Crystal; Space group; Theory; Result
AlLaGe2; Cmcm, no. 63; r2SCAN meta-GGA; "absorption cross section per particle volume (C_abs/V) for a small sphere immersed in water, 400 to 700 nm 13 μm²/μm³; absorption cross section per particle volume (C_abs/V) for a small sphere immersed in water, 700 to 1350 nm 4.4 μm²/μm³"
Ga2Si2O7; P21/c, no. 14; r2SCAN meta-GGA; "dE_g/dP 50.4 meV/GPa; computed volume deformation potential of the band gap aV -6.10 eV; computed change in the smallest direct energy gap per unit volumetric strain -5.87 eV; bulk modulus of elasticity 121 GPa"